Simulation summary

At the r²SCAN level, OsNi6Cu (P4/mmm) shows a density of electronic states g(E) within roughly 0.2 eV on either side of the Fermi level of 1.164 states/eV per atom, a G_VRH of 105.3 GPa, a Young's modulus (Voigt–Reuss–Hill average) of 275.8 GPa, a second-order elastic constant C11 of 329.8 GPa, a second-order elastic constant C12 of 202.6 GPa and a second-order elastic constant C13 of 197.7 GPa.
According to r²SCAN, Pd2AuTe6 (P-31m) (+2.4% biaxial strain in the (0001) plane, other dimensions held) has a density of electronic states g(E) within roughly 0.2 eV on either side of the Fermi level of 0.528 states/eV per atom, an energy difference ΔE with respect to the unstrained lattice of 14.43 meV atom⁻¹ and a ⟨σ∥⟩ (tension positive) of 3.541 GPa.